First-principles data

CaHI, Sr incorporated on the Ca sublattice (Sr_{Ca}) in a sheet, dopant: Sr, 12.5% / PBEsol / electron affinity 2.71 eV
BaHfP2 (space group R-3m), (11-20) facet, 9.7 Å thick layer / mTASK / electron affinity 2.38 eV
CuGeO3 (space group P21/c), (010) surface, 13.5 Å film / r2SCAN+D3(BJ) / electron affinity 6.13 eV
ordered MoTe0.25Se0.5S1.25, two-dimensional (2D) nanosheet / PBEsol (remark: doubtful) / electron affinity 3.80 eV